DFT (PBE) predicts that rhombohedral Li₂NbBiO₆ (#148) has an elastic constant C13 of 83.96 GPa, an elastic constant C33 of 191.0 GPa, an elastic constant C44 of 86.13 GPa, a Poisson's ratio (Hill average) of 0.241, a longitudinal speed of sound in a polycrystal of 6.069 km/s and a transverse speed of sound in a polycrystal of 3.545 km/s.

DFT (PBE) predicts that YFeCu (Imma) (-1% biaxial strain in the (001) plane) has a volume of 16.3 Å³/atom.